CuAg3Mo2Te8 (No. 22), (010)-plane biaxial strain: +1%; r2SCAN+rVV10; longest center-to-vertex distance in the Ag coordination polyhedron: 3.069 angstrom; strain along the (010) plane normal: -0.637 %